According to LDA, magnesium silver antimonide in No. 119 (under +1.2% of biaxial strain in the (001) plane) has a DOS near EF (about ±0.4 eV) of 0.157 states/eV per atom. At the LDA level, a substitutional Co impurity at the Ni site (CoNi) in NbNiSi in No. 216 (25% Co) shows a DOS near EF (about ±0.4 eV) of 0.668 states/eV per atom. According to LDA, a neutral Al monovacancy (VAl) (site 2 of 3) in WAl5 in No. 182 (36-atom cell) has a DOS near EF (about ±0.4 eV) of 0.261 states/eV per atom. At the rVV10 level, neutral Nb on the W site (NbW) in NbWSe4 in No. 187 (24-atom cell) (remark: doubtful) shows a DOS near EF (about ±0.4 eV) of 0.552 states/eV per atom.